Calculated properties

crystal & space group & system & functional & remark & result & experiment \\
\hline
Sn4SSe3 & Pmmm & - & DFT (PBEsol) & without LO-TO splitting & highest optical phonon frequency at Γ 171 1/cm & - \\
Ga3B2NAs4 & No. 160 & - & SCAN+rVV10 & - & theoretical VBM–CBM gap 0.0 eV & - \\
SrNi2Si2N & No. 139 & +1% uniaxial deformation along [100] & r2SCAN-L & - & volume per atom 15 Å³/atom & - \\
La2NiZn & No. 160 & - & DFT (PBEsol) & - & theoretical VBM–CBM gap 0.0 eV & - \\
tetragonal zircon bismuth vanadate & - & (001) in-plane biaxial strain of +0.75% & DFT (PBEsol) & - & strain energy 0.907 meV/atom; average of the two in-plane principal stresses (tension taken as positive) 1.333 GPa & - \\
Ni5In & Cmmm & - & optB88-vdW & - & volume per atom 12 Å³/atom & - \\
GdOF & R-3m & - & MACE-MPA-0+D3(BJ) (machine-learned potential) & - & volume per atom 14 Å³/atom & - \\
MgZn2SeTe2 & No. 44 & shear strain of +6.75% between the [100] and [010] directions & DFT (r2SCAN) & - & strain energy 5.301 meV/atom; shearing stress 0.901 GPa & - \\
CsKScBiSe4 & No. 10 & - & DFT-LDA & - & theoretical min. direct gap 1.541 eV & - \\
half-Heusler ZrCoBi & - & -2% uniaxial deformation along [110] & PET-MAD-S 1.6 (machine-learned potential) & - & strain energy 3.532 meV/atom; σ_uniaxial (tensile > 0) -2.932 GPa & - \\
1T-hafnium disulfide & - & shear strain of +3.6% between the [1-100] and [11-20] directions & HSE06+D3(BJ) & - & theoretical VBM–CBM gap 1.8 eV & HfS2 (P-3m1): band gap = 1.96 eV (n-type) \\
SrSnC & No. 129 & - & HSE12s & - & theoretical VBM–CBM gap 0.0 eV & - \\
AgGeSeS2 & No. 12 & (001) in-plane biaxial strain of +3% & r2SCAN+D3(BJ) & - & volume per atom 24 Å³/atom & - \\
SnHfNb2S8 & No. 10 & - & DFT-LDA & - & DOS within ~0.4 eV of EF 0.449 states/eV per atom & - \\
BaTiAs2O8 & C2/m & - & DFT (r2SCAN) & without LO-TO splitting & highest optical phonon frequency at Γ 946 1/cm & - \\
Sn2HgO2Cl2 & No. 12 & - & DFT (PBEsol) & - & aggregate shear-wave velocity VS 1.380 km/s; Debye characteristic temperature from elastic data 165.5 K & - \\